DFT results

formula & case & theory & remark & bond-averaged F–Ti ICOHP for added F with 2-fold Ti coordination and at least one bonded Ti more than 0.6 Å above it [eV] & ICOBI_avg(F–Ti) for introduced F bound to 2 Ti (the highest of them more than 0.6 Å above that F) \\
\hline
fluorinated anatase TiO2(101), with 5.2 terminal F and 5.2 bridging F per nm², after replacing 2.6 O per nm² by 2 F each & 1.16 nm² cell & r²SCAN+rVV10 & a rebuilt layer, which a real surface needn't reach; from a provisional projection & -3.26 & 0.39 \\